Formula, Symmetry, Case, Method, a [Å], c [Å], Calculated density [g/cc], Average nearest-neighbor distance ⟨dNN⟩ [Å], Minimum first-shell coordination distance d_min of Si [Å], Distance from Si to its farthest first-shell neighbor [Å]
SnSi7C8, R3m, -0.5% uniaxial strain along [0001], GGA-PBE, 3.160, 61.85, 3.831, 1.895, 1.842, 1.926